F on O's site next to F on O's site in monoclinic ZrO2 (space group P21/c) (charge +1, spin 1/2, on the O site with 3 Zr at a mean 2.09 Å and the O site with 3 Zr at a mean 2.09 Å, about C1 symmetry, nucleus: Zr with 7 O at 2.07 to 2.27 Å, 3.28 Å from the atom with the most spin) was studied in HSE06 (remark: hardly checked against measurements for such a metal; much of the isotropic part may be the PAW potential's error; the isotropic part is numerically unsure by about 3 MHz; the orbital term is left out, and may be large; the isotropic part lacks core polarization), where its ⁹¹Zr isotropic hyperfine coupling constant equals 20.5 MHz. F$_{O}$–Ga$_{Hf}$ in ordered Hf$_{0.5}$Zr$_{0.5}$O$_2$ (space group Pc, #7) (polar orthorhombic phase, Hf and Zr in alternate (001) planes, charge -1, spin 1/2, on the O site with 2 Hf and 1 Zr at a mean 2.11 Å, about C1 symmetry, nucleus: Zr with 7 O at 2.01 to 2.30 Å, 3.45 Å from the atom with the most spin) was studied in r2SCAN on HSE06 geometries (remark: this charge is never the stable one; the isotropic part is numerically unsure by about 3 MHz; the isotropic part lacks core polarization; in a test radical the isotropic part was over 25% off the all-electron value), where its ⁹¹Zr isotropic hyperfine coupling constant equals -2.38 MHz.